lithium scandium sulfide (LiScS2) (#166) / DFT-HSE06 / B (HSE06) 58 GPa / G_HSE06 39 GPa / E (HSE06) 95 GPa